Simulation summary

compound  system  functional  remark  segregation energy from substitutional solution in bulk molybdenum (negative when the solute is bound) [eV]
Y at the Σ9 (221)[1-10] symmetric tilt grain boundary in bcc Mo  substituting on the most compressed Mo site, one solute atom per 0.89 nm²  r2SCAN  this method missed its lab check  0.50